We ran r2SCAN+SOC on rhombohedral sodium silver scandium chloride (NaAg$_2$ScCl$_6$) in R3 and found that its heat of formation is -1.65 eV atom⁻¹.
When TaNi in P4/nmm is calculated with HSE, the heat of formation is -0.26 eV atom⁻¹.